Computed values

anatase TiO<sub>2</sub>, Fe atom occupying a Ti lattice site (Fe<sub>Ti</sub>), net magnetization 4 μB (q = +2), 3 μB (q = +1)
functional: HISS
remark: the same atoms are lower as another defect; the spin is unsure; a lower electronic state was found; such barriers missed their lab check, and real ones can be far lower
Marcus capture barrier (electron capture at charge +2): 0.68 eV

bare cubic TaN(100), distorted, etch step ClF3(g) → Cl (on 1 Ta) + 3 F (each on 1 Ta) (ClF3 breaking its Cl-F bond), in-plane supercell area: 1.54 nm2
functional: rev-vdW-DF2//r2SCAN+rVV10
remark: not checked against measurements; its electronic state is in doubt; the ideal slab's distortion is peculiar to this cell
reaction energy (from the separated reactants to the product): -14.19 eV

β-Si<sub>3</sub>N<sub>4</sub>, Hf atom occupying a Si lattice site next to O at an interstitial site (Hf<sub>Si</sub>–O<sub>i</sub>), charge 0, atom: O with 1 N at 1.49 Å and 1 Hf at 2.03 Å, part of the defect
functional: r2SCAN
Bader charge of O (ground state): -0.77 e

bare Co(0001) slab, Cl atom (bonded to 3 Co of the surface; one of 4 alike) of reacted GeCl4 (split into Ge (on Co) and 4 × Cl (on Co)), at a coverage of 1.19/nm²
functional: RPBE ΔSCF on r2SCAN+rVV10 geometries
remark: not checked against measurements; other products may be lower
core-level Cl 2p3/2 binding-energy shift (relative to Cl bonded to Ge in gaseous GeCl4, after adding the adsorbate-free surface's work function): -2.99 eV

wurtzite GaN in P6<sub>3</sub>mc, In atom occupying a Ga lattice site next to a Mn atom occupying a Ga lattice site (In<sub>Ga</sub>–Mn<sub>Ga</sub>), charge +2, spin 1, about C1 symmetry, nucleus: In with 4 N at 2.08 to 2.18 Å, part of the defect, 3.25 Å from the atom with the most spin
functional: PBEsol on HSE06 geometries
remark: the isotropic part lacks core polarization
isotropic ¹¹⁵In hyperfine coupling a: 44.4 MHz
axial ¹¹⁵In hyperfine coupling b (A∥ = a + 2b): 4.35 MHz

surface step Ir(CH<sub>2</sub>CHCHCH<sub>2</sub>)* + O* → Ir(CH<sub>2</sub>CHCHCH)* + OH* on the (100) face of iridium
functional: harmonic transition-state theory on r2SCAN+rVV10//rev-vdW-DF2
remark: the same calculation in rev-vdW-DF2 missed its lab check on barriers
log10 of the forward rate constant in s⁻¹ (200 °C, per site at unit coverages): 3.5
log10 of the forward rate constant in s⁻¹ (300 °C, per site at unit coverages): 5.2
log10 of the forward rate constant in s⁻¹ (400 °C, per site at unit coverages): 6.3
log10 of the backward rate constant in s⁻¹ (300 °C, per site at unit coverages): 3.1

bare (110)-oriented GaSb substrate, etch step *SbH + HF(g) → F (on 1 Ga) + *SbH-H (HF splitting its H-F bond; once the site has reacted with 1 HF), lateral cell size: 1.58 nm²
functional: r2SCAN+rVV10
change in the cell's outward dipole (at the transition state, from the surface before the step): -0.09 e Å
change in the cell's outward dipole (with the products adsorbed, from the surface before the step): -0.17 e Å

BN in F-43m, Be on B's site next to Mg on B's site, in its lowest form at each charge
functional: HSE06
remark: not checked against measurements
relaxation volume (charge -1, Fermi level at the valence band top): 12.4 Å³
relaxation volume (charge -1, Fermi level at the conduction band bottom): 11.9 Å³
slope of the formation energy with tensile biaxial strain in the (001) plane (charge -1, Fermi level at the valence band top, minimum over orientations): -516 meV/%
slope of the formation energy with tensile biaxial strain in the (001) plane (charge -1, Fermi level at the valence band top, maximum over orientations): -434 meV/%
slope of the formation energy with tensile strain under uniaxial stress along [110] (charge -1, Fermi level at the valence band top, minimum over orientations): -275 meV/%
slope of the formation energy with tensile strain under uniaxial stress along [110] (charge -1, Fermi level at the valence band top, maximum over orientations): -163 meV/%

clean amorphous Al<sub>2</sub>O<sub>3</sub>, surface Al atom (bonded to 3 O, and to Cl of the adsorbate; 0.2 Å below the adsorbate-free surface's top heavy atom) beside intact adsorbed BCl3, at a coverage of 0.90/nm²
functional: PBEsol ΔSCF on r2SCAN+rVV10 geometries
remark: its lab check passed, but had no case like this; one small patch, and a learned potential made the glass; at best metastable, as a reacted form is lower; a bond of the surface opens
core-level Al 2p3/2 binding-energy shift (relative to the substrate's own line): -0.47 eV

amorphous InGaZnO_x (In/Ga/Zn molar ratio 3/2/1), In atom (bonded to 6 O; 2.92 Å from the defect) at interstitial H (charge -1; as H on metal; nearest metals Ga at 1.7 Å, Zn at 1.7 Å, Ga at 2.4 Å, In at 2.9 Å and In at 2.9 Å)
functional: LAK on r2SCAN geometries
remark: such values missed their lab check, which had only other elements; a learned potential made the glass; usually not the lowest form at this charge
quadrupole coupling C_Q of ¹¹⁵In: 189 MHz

zirconium at the coincidence-lattice interface of rhodium (111) with the tantalum-terminated (0001) face of WC-type TaN, most open Rh site, solute density 1/1.00 nm⁻², coincidence cell 16:13, twist 13.9°, ε(TaN) = 1.5%, 1.5%
functional: r2SCAN
remark: not checked against measurements; an idealized interface, with no sites tried inside the TaN
segregation energy from a substitutional site in bulk Rh (negative if bound): 1.51 eV

SiO2 on the polar faces of 4H-SiC, added P atom (bonded to 3 Si at 2.17 to 2.19 Å; 0.3 Å into the 4H-SiC from the interface at the C face (000-1) of 4H-SiC) at a C dangling bond (backed by three Si) with P in place of the C (charge 0; 0.3 Å into the 4H-SiC from the interface at the C face (000-1) of 4H-SiC) in a stack
functional: PBEsol ΔSCF on HSE06 geometries
remark: atoms' shifts narrowly missed their lab check; one small model of the interface
core-level P 2p3/2 binding energy (from the valence band maximum of 4H-SiC, calibrated to one measured line): 127.61 eV